1. Bi2 Mg2 Sr1 (I4/mmm), +1% equibiaxial strain in (001): DFT (PBEsol) min. optical phonon freq. at Γ (imag. as negative) 52.86 cm⁻¹